At the HSE06 on r2SCAN geometries level, a Ga atom (neighbours O at 1.81, 1.82 and 1.92 Å; H at 1.65 Å; nearest metal In at 3.14 Å; 1.65 Å from the defect) at an O vacancy holding one H (charge +1; as H on metal; the missing O was bonded to 2 In and 1 Ga; nearest metals Ga at 1.7 Å, In at 2.0 Å, In at 2.4 Å, Ga at 3.3 Å and Zn at 3.8 Å) in amorphous InGaZnO4 of low density (4.75 g/cm³) (remark: such values missed their lab check; a learned potential made the glass) shows a quadrupole coupling C_Q of ⁷¹Ga of 23.0 MHz and a field-gradient asymmetry η of 0.50.